First-principles data

Crystal, Symmetry, Theory, Remark, ΔH_f [eV/atom], experiment
rhombohedral Ga7P2As5, R3m, GGA-PBE, -, -0.36, -
rock-salt columbium carbide, Fm-3m, GGA-PBEsol, -, -0.64, formation enthalpy = -33.3 kcal/mol
monoclinic Hf3ZrS6Se2, Pm, r2SCAN+rVV10, doubtful: it includes the strain energy of another functional's geometry, -1.79, -
orthorhombic Pb2SSe, Amm2, DFT-LDA, -, -0.59, -
InB5N6, Amm2, revPBE, doubtful: it includes the strain energy of another functional's geometry, -0.53, -
hexagonal VCu4In, P6_3mc, GGA-PBE, -, 0.10, -
monoclinic MgZn2O3, Cm, GGA-PBEsol, doubtful: it includes the strain energy of another functional's geometry, -1.87, -
hexagonal TaMo2B6, P6/mmm, PET-OMAD-S (machine-learned potential), -, -0.46, -
trigonal Ga5AlP5Sb, P3m1, GGA-PBEsol, -, -0.33, -
tetragonal W3MoSe12, P4/mmm, GGA-PBEsol, -, 0.23, -
rhombohedral Si6C5Ge, R3, r2SCAN+rVV10, doubtful: it includes the strain energy of another functional's geometry, -0.02, -
InAl2As3, P3m1, DFT-LDA, -, 0.08, -
MoSeTe, P63mc, LAK, doubtful: it includes the strain energy of another functional's geometry, -0.37, -
tetragonal Ni5Ge2Al3, P4/mmm, GGA-PBEsol, doubtful: it includes the strain energy of another functional's geometry, -0.45, -
tetragonal NbWAl6, P4/mmm, r2SCAN+SOC, -, -0.30, -
rhombohedral Fe3Co3O8, R-3m, GGA-PBEsol, -, -1.15, -
Pt8GeSi7, Pm, SevenNet-l3i5 (machine-learned potential), -, -0.66, -
trigonal B2Al4N3Sb3, P3m1, r2SCAN+rVV10, -, -0.08, -
trigonal SnMoTe4, P3m1, r2SCAN+rVV10, -, -0.02, -
monoclinic HgZn3S4, Cm, GGA-PBEsol, -, -0.65, -
monoclinic Hf3SnO8, P2/m, GGA-PBEsol, -, -3.17, -
orthorhombic HfZr3O8, Pmm2, vdW-DF-cx, doubtful: it includes the strain energy of another functional's geometry, -3.70, -
tetragonal Pb2ZrNbO6, P4/mmm, GGA-PBEsol, -, -2.30, -
tetragonal hafnium(IV) oxide (HfO2), P4_2/nmc, LAK, doubtful: it includes the strain energy of another functional's geometry, -3.89, HfO2 (phase not stated): formation enthalpy = -271.5 kcal/mol (298 K)
monoclinic Au3Ag2In2Sn3, Pm, WC, doubtful: it includes the strain energy of another functional's geometry, -0.06, -
Cs2CaCl4, I4/mmm, SevenNet-l3i5 (machine-learned potential), -, -2.24, -
Mg2SeSO8, Amm2, SevenNet-0 (machine-learned potential), -, -1.71, -
monoclinic CdHgBr4, C2/m, PBE+D3(BJ), -, -0.85, -
tetragonal AgBiOTe, P4/nmm, revTPSS, doubtful: it includes the strain energy of another functional's geometry, -0.63, -
tetragonal Ba2YTi3O8, P4/mmm, PW91, -, -3.19, -
trigonal Ga6P2As3Sb, P3m1, PET-OMat-S (machine-learned potential), -, -0.01, -
In2PSb, P-4m2, GGA-PBEsol, -, -0.09, -